When copper ruthenium oxide (CuRuO4) [Cmmm, #65] is calculated with DFT-r2SCAN, the max. atomic moment is 0.65 Bohr magnetons, the saturation magnetization is 0.00 T, the spin polarization ratio at the Fermi energy (absolute value) is 0.00 % and the lowest energy among non-FM spin configurations, referenced to FM is -33 meV per magnetic atom. We ran DFT-r2SCAN on SrLaCuS3 [Pnma] and found that its net spin moment is 0.00 Bohr magnetons per atom. We ran DFT-r2SCAN on CsBS2 [Immm] and found that its net spin moment is 0.00 Bohr magnetons per atom. We ran DFT-r2SCAN on cesium tin oxide (Cs2Sn2O3) [Pnma, #62] and found that its bulk modulus B is 15 GPa.